Crystal	Space group	Case	Method	Remark	Result
monoclinic HfO2	P21/c	As on the O site, on the O site with 4 Hf neighbours at a mean 2.20 Å, net spin 1 μB at charge +4 and 0 μB at charge +3	DFT-r2SCAN	it has rearranged away from the named sites; one charge is never the lowest (negative U); such values missed their lab check	emission FWHM at 0 K for electron capture in charge state +4 0.48 eV
Si	-	defect pair of a substitutional B impurity and a Ni interstitial, net spin 1 μB at charge 0 and 0 μB at charge -1	DD-r²SCAN	such values missed their lab check	emission FWHM at 0 K for electron capture in charge state 0 0.08 eV; spectral width of the emission at T = 0 K (h⁺ capture, initial q = -1) 0.11 eV
wurtzite GaN	P63mc	vacancy of N next to interstitial H, net spin 1 μB at charge +1 and 0 μB at charge 0	DFT-r2SCAN	one charge is never the lowest (negative U); such values missed their lab check	spectral width of the emission at T = 0 K (h⁺ capture, initial q = 0) 0.41 eV
beta-Si3N4	P63/m	Zn on the Si site, net spin 1 μB at charge -1 and 0 μB at charge -2	DD-r²SCAN	such values missed their lab check	emission FWHM at 0 K for electron capture in charge state -1 0.66 eV; spectral width of the emission at T = 0 K (h⁺ capture, initial q = -2) 0.59 eV
4H-SiC	P63mc	Fe interstitial, net spin 2 μB at charge +2 and 3 μB at charge +1, in a metastable form at charge +2	DFT-r2SCAN	a lower electronic state was found; such values missed their lab check	emission FWHM at 0 K for electron capture in charge state +2 0.36 eV
alpha-quartz SiO2	P3221	P on the O site, net spin 2 μB at charge +1 and 1 μB at charge 0	DFT-r2SCAN	the spin is unsure; such values missed their lab check	emission FWHM at 0 K for electron capture in charge state +1 0.63 eV